Computed values

Crystal	Space group	System	Theory	Remark	Result
tetragonal ScCoFeSi2	No. 119	-	HISS	-	density of states within about 0.4 eV of the Fermi energy 0.293 states/eV per atom
trigonal La3Rh9B2Ge	No. 164	neutral Rh monovacancy (V_Rh) (10-fold site), cell size N_atoms = 30	r²SCAN	-	density of states within about 0.4 eV of the Fermi energy 0.497 states/eV per atom
trigonal BaLaAu2Zn2	No. 164	-	GGA-PBEsol	-	density of states within about 0.4 eV of the Fermi energy 0.693 states/eV per atom
rhombohedral Sn3Ge3Si8	No. 160	neutral Ge monovacancy (V_Ge) (site 1 of 3), cell size N_atoms = 42	GGA-PBEsol	-	density of states within about 0.4 eV of the Fermi energy 0.171 states/eV per atom
Ca3Ag2Zn7	C2/m	neutral Ca vacancy (20-fold site), 36-atom cell	N12	-	density of states within about 0.4 eV of the Fermi energy 0.461 states/eV per atom
MnRhCoZn	F-43m	neutral Co-on-Mn antisite, 32-atom cell	r²SCAN	-	density of states within about 0.4 eV of the Fermi energy 0.815 states/eV per atom; degree of spin polarisation around EF -36.19 %; total magnetic moment per cell 42.05 Bohr magnetons; highest spin moment of any atom 3.670 Bohr magnetons
monoclinic HfSe3 (hafnium triselenide)	No. 11	Ag replacing Se (Ag_Se) (site 2 of 3), on 1 of 24 sublattice sites	rVV10	-	density of states within about 0.4 eV of the Fermi energy 0.139 states/eV per atom
tetragonal Nb5S4	No. 87	P replacing S (P_S), on 1 of 12 sublattice sites	GGA-PBEsol	-	density of states within about 0.4 eV of the Fermi energy 0.486 states/eV per atom
CaMg2Cu2	C2/m	-	r²SCAN-L	-	density of states within about 0.4 eV of the Fermi energy 0.453 states/eV per atom
Pd6BiO8	Fm-3m	neutral O vacancy, 30-atom cell	HSE	-	density of states within about 0.4 eV of the Fermi energy 0.166 states/eV per atom
trigonal Ta2WMoSe8	No. 156	-	HSE06+D3(BJ)	-	density of states within about 0.4 eV of the Fermi energy 0.286 states/eV per atom
trigonal Ta2TiSiC4	No. 156	W replacing Ta (W_Ta) (site 1 of 2), on 1 of 8 sublattice sites	HSE	doubtful: the cell isn't fully relaxed	density of states within about 0.4 eV of the Fermi energy 0.319 states/eV per atom
trigonal Hf3Ni4Si2	No. 157	-	GAM	-	density of states within about 0.4 eV of the Fermi energy 0.711 states/eV per atom
L12 FePt3	Pm-3m	Sc substituting for Pt, 8.33% Sc	GGA-PBEsol	not the ground state	density of states within about 0.4 eV of the Fermi energy 0.947 states/eV per atom; degree of spin polarisation around EF -47.49 %; total magnetic moment per cell 15.69 Bohr magnetons; highest spin moment of any atom 3.147 Bohr magnetons
tetragonal Ta4Pt	No. 87	Ni replacing Pt (Ni_Pt), on 1 of 5 sublattice sites	HSE	-	density of states within about 0.4 eV of the Fermi energy 0.617 states/eV per atom
hexagonal Ti4GaSiC2	No. 187	Cd replacing Ga (Cd_Ga), on 1 of 4 sublattice sites	r²SCAN	-	density of states within about 0.4 eV of the Fermi energy 0.374 states/eV per atom
orthorhombic Y4IrTe3	No. 65	Lu replacing Y (Lu_Y) (next to 2 Ir and 4 Te), on 1 of 16 sublattice sites	r²SCAN+SOC	-	density of states within about 0.4 eV of the Fermi energy 0.570 states/eV per atom
monoclinic MgCd5Hg2Te8	No. 6	neutral Te monovacancy (V_Te) (site 5 of 8), cell size N_atoms = 32	r²SCAN	-	density of states within about 0.4 eV of the Fermi energy 0.120 states/eV per atom
orthorhombic Ca2RhPdSn4	No. 38	neutral Rh on the Sn site (Rh_Sn) (next to 5 Ca, 2 Pd, 1 Rh and 4 Sn), cell size N_atoms = 32	MS-PBEl	-	density of states within about 0.4 eV of the Fermi energy 0.419 states/eV per atom
hexagonal MoPt3	No. 194	-	PBEsol+SOC	-	density of states within about 0.4 eV of the Fermi energy 0.832 states/eV per atom
Mg5Rh2Pt	Pbam	-	LDA	-	density of states within about 0.4 eV of the Fermi energy 0.402 states/eV per atom
tetragonal CaMg6Y	No. 123	Zn replacing Mg (Zn_Mg) (site 1 of 2), on 1 of 24 sublattice sites	MS0	-	density of states within about 0.4 eV of the Fermi energy 0.657 states/eV per atom
cubic MgTaRuCo	No. 216	-	HISS	-	density of states within about 0.4 eV of the Fermi energy 0.054 states/eV per atom
rhombohedral In2BiTe	No. 166	-	r²SCAN	-	density of states within about 0.4 eV of the Fermi energy 0.393 states/eV per atom
monoclinic Nb3WSeTe7	No. 8	-	rVV10	-	density of states within about 0.4 eV of the Fermi energy 0.656 states/eV per atom
rhombohedral CaMnIn4S8	No. 160	Ti replacing In (Ti_In) (4-fold site), on 1 of 8 sublattice sites	LDA	not the ground state	density of states within about 0.4 eV of the Fermi energy 0.227 states/eV per atom; degree of spin polarisation around EF 38.55 %; total magnetic moment per cell 10.78 Bohr magnetons; highest spin moment of any atom 4.412 Bohr magnetons
trigonal Ni2In3	No. 164	Ir replacing In (Ir_In) (6-fold site), on 1 of 18 sublattice sites	optB88-vdW	-	density of states within about 0.4 eV of the Fermi energy 0.492 states/eV per atom
trigonal Ti3Nb2W2N7	No. 156	Ta replacing Nb (Ta_Nb) (site 1 of 2), dopant: Ta, 25%	GGA-PBEsol	-	density of states within about 0.4 eV of the Fermi energy 0.371 states/eV per atom
TiTa2Nb5	I4/mmm	-	HSE	-	density of states within about 0.4 eV of the Fermi energy 1.251 states/eV per atom
orthorhombic Rh3AuZn4	No. 47	Ag replacing Au (Ag_Au), on 1 of 4 sublattice sites	HSE	-	density of states within about 0.4 eV of the Fermi energy 0.239 states/eV per atom
rutile iridium oxide	-	Nb replacing Ir (Nb_Ir), on 1 of 8 sublattice sites	r²SCAN+rVV10	-	density of states within about 0.4 eV of the Fermi energy 0.395 states/eV per atom
monoclinic Hf2InTe4	No. 10	Ta replacing Hf (Ta_Hf) (site 1 of 2), on 1 of 8 sublattice sites	HSEsol	-	density of states within about 0.4 eV of the Fermi energy 0.286 states/eV per atom